Simulation summary

We ran DFT-r2SCAN on VPt6Al (space group P4/mmm) and found that its states at the Fermi level is 0.61 per eV per atom.
When Cu2PtF6 (space group C2/c) is calculated with r2SCAN+U+rVV10, the states at the Fermi level is 0.27 per eV per atom.